DFT results

Within r2SCAN, Cu1 Y1 Zr2 in P4mm, No. 99 (remark: doubtful) is found to have a Drude plasma energy (along c) of 2.046 eV.
Ag1 N1 Sn1 Sr2 in P4/mmm, No. 123 was studied in PBEsol (remark: doubtful), where its Drude plasma energy (along c) equals 4.576 eV.
Within PBEsol, In1 V2 in I4/mmm, No. 139 (uniaxially strained by +1.5% along [001]) (remark: doubtful) is found to have a Drude plasma energy (along c) of 2.033 eV.
Ca2 Cu3 Y1 in P4/mmm, No. 123 (in the Ca2YZn3 lattice) was studied in PBEsol (remark: doubtful), where its Drude plasma energy (along c) equals 3.829 eV.